Simulation summary

InGa7Se5S3 in #156, biaxially strained by -4.5% in the (0001) plane / mTASK / calculated E_g^dir 3.456 eV
Cd2ZnSe2Te in P3m1 / WC / calculated E_g^dir 0.558 eV